Computed values

Compound; Space group; System; Method; Result
Y2Ni2Al3Ga; Cm; -; DFT-LDA; D(E) averaged from about 0.4 eV below to about 0.4 eV above EF 0.458 states/eV per atom
YRe4Si2; P42/mnm, tetragonal; lead incorporated on the silicon sublattice, 1 out of 8; DFT (PBEsol); D(E) averaged from about 0.4 eV below to about 0.4 eV above EF 0.484 states/eV per atom
Ti2Ta3NbMo10; Pmmm, orthorhombic; -; DFT (PBEsol); "D(E) averaged from about 0.4 eV below to about 0.4 eV above EF 0.790 states/eV per atom; energy of mixing ΔE_mix (reference states: TiTa2Mo5 and TiNb2Mo5, both in space group I4/mmm) -0.253 meV atom⁻¹"
Ru6GeSi5; Pmmm, orthorhombic; -; BLYP; D(E) averaged from about 0.4 eV below to about 0.4 eV above EF 0.184 states/eV per atom
Pd2Au8Ag; C2/m, monoclinic; -; DFT (PBEsol); D(E) averaged from about 0.4 eV below to about 0.4 eV above EF 0.326 states/eV per atom
Zr2Zn3Ga3; Pmmm, orthorhombic; neutral gallium vacancy (next to 2 Ga, 6 Zn and 4 Zr), 32-atom supercell; HISS; D(E) averaged from about 0.4 eV below to about 0.4 eV above EF 0.255 states/eV per atom
L12 Pt3Al; -; molybdenum incorporated on the aluminum sublattice, 1 out of 8; HSE06 hybrid DFT; D(E) averaged from about 0.4 eV below to about 0.4 eV above EF 0.410 states/eV per atom
FeNi5B6; Amm2, orthorhombic; neutral boron vacancy (site 2 of 4), 36-atom supercell; DFT (PBEsol); "D(E) averaged from about 0.4 eV below to about 0.4 eV above EF 0.411 states/eV per atom; DOS spin polarization near EF -5.84 %; net spin magnetic moment per cell 2.197 μ_B; maximum site-projected spin moment 0.807 μ_B"
Cu5Si2S7; P1, triclinic; silver incorporated on the copper sublattice (site 3 of 3), 1 out of 10; HSE06 hybrid DFT; D(E) averaged from about 0.4 eV below to about 0.4 eV above EF 0.335 states/eV per atom
Y4N3; Pm-3m, cubic; -; HSE06 hybrid DFT; D(E) averaged from about 0.4 eV below to about 0.4 eV above EF 0.288 states/eV per atom
Ba3Nb2S7; I4/mmm, tetragonal; neutral sulfur self-interstitial, 24-atom supercell; r²SCAN+SOC; D(E) averaged from about 0.4 eV below to about 0.4 eV above EF 0.262 states/eV per atom
Y5Ge3; P63/mcm, hexagonal; antimony incorporated on the germanium sublattice, 1 out of 12; DFT (PBEsol); D(E) averaged from about 0.4 eV below to about 0.4 eV above EF 0.660 states/eV per atom